Computed values

Rb2LiCrI6, (10-10) film, about 14 Å thick (on the ordered crystal's own axes), with Cl for the outermost I by HSE03 → electron affinity 3.7 eV
BaZnO2 (space group Pnma), (100) surface, 9.0 Å film by GGA-PBEsol → electron affinity 1.8 eV
CdSn3Se4(10-10) surface (space group R-3m, rhombohedral), 4.8 Å slab by HISS → electron affinity 3.9 eV
NaTaOCl4, neutral Ta monovacancy (VTa) in a sheet, supercell size: 28 atoms by r²SCAN → electron affinity 7.6 eV
BSe, Ga replacing B (GaB) in a sheet, 1 out of 32 by GGA-PBEsol → electron affinity 2.9 eV
CrBO4(100) surface (space group I-4, tetragonal), 4.6 Å slab by WC → electron affinity 6.1 eV
Al2CS (space group I-42d), (110) surface, 7.1 Å film by rMS-RPBEl → electron affinity 3.3 eV
Ge2STe(11-20) surface (space group R3m, rhombohedral), 8.0 Å slab by HSE06 → electron affinity 3.9 eV
C3N2H4I (space group C2/m, monoclinic), isolated sheet, 2 monolayers by HSE06+D3 → electron affinity 2.5 eV
InAl3Sb4(010) surface (space group Cm, monoclinic), 6.6 Å slab by HSE12 → electron affinity 4.6 eV
RhAsTe(010) surface (space group P2_1/c, monoclinic), 6.2 Å slab by r²SCAN → electron affinity 4.6 eV
BaRu2O8(110) surface (space group C2/m, monoclinic), 4.7 Å slab by HSE06 (remark: doubtful) → electron affinity 5.7 eV
ZrTi2SnSe8, neutral Ti vacancy in a sheet, 24-atom cell by GGA-PBEsol (remark: doubtful: this method may have relaxed the cell to another structure than the given one) → electron affinity 5.7 eV
BaBi2F12 (space group P-1, triclinic), isolated sheet, 1 ML by r2SCAN+D3(BJ) → electron affinity 7.3 eV
rhombohedral WS2, isolated sheet, 1 ML by r2SCAN+D3(BJ) → electron affinity 3.9 eV
Sr2HfTe4 (space group Pbam), (100) surface, 8.2 Å film by LAK → electron affinity 3.5 eV
HRhS2 (space group Pmn2_1, orthorhombic), isolated sheet, 3 monolayers by LDA → electron affinity 5.1 eV
Pb4CdTe5 (space group C2/m), (100) surface, 7.7 Å film by vdW-DF → electron affinity 3.9 eV
HfS2(001) surface (space group Fd-3m, cubic), 7.7 Å slab by GGA-PBEsol → electron affinity 5.1 eV
α-NaCoO2(11-20) surface, 5.8 Å slab by r²SCAN (remark: doubtful: the run may have ended in a false, metastable or unconverged electronic or spin state) → electron affinity 4.4 eV
Cs2SnCl3Br(100) surface (space group I4mm, tetragonal), 13.7 Å slab by r²SCAN → electron affinity 2.4 eV
GeBiSbTe4 (space group Pm, monoclinic), isolated sheet, 1 ML by LDA (remark: doubtful) → electron affinity 5.1 eV
SnPt3S2Se6 (space group Pm), sheet, 1 layer by LDA (remark: doubtful) → electron affinity 4.9 eV
WSTe, isolated sheet by r²SCAN → electron affinity 3.8 eV